Calculated properties

near-interface V_O–F defect in the a-Al2O3/β-Ga2O3(-201) stack, 0.7 Å into the a-Al2O3 from interface 2 by HSE06 hybrid DFT (remark: one site in one model; not checked against measurements) → binding energy (positive if bound) relative to interstitial F 4.5 Å into the β-Ga2O3 (Fermi level at the CBM of β-Ga2O3) 3.21 eV